Simulation summary

[DFT-PBEsol] TlTaF6 (R-3m): calculated smallest direct gap = 5.244 eV